Formula	Case	Method	Remark	Change in the ferromagnetic slab's spin moment on coating [μB per molecule]
bare (111)-oriented nickel surface	ordered monolayer of the alkyne C12H5F17 (R-C≡CH → RCC* + ½ H2, R = 1H,1H,2H,2H-perfluorodecyl), areal density 3.21 nm⁻², 1-molecule supercell	r2SCAN+rVV10 on rev-vdW-DF2 geometries	not checked against measurements; uncertain by about 0.2 μB	-1.4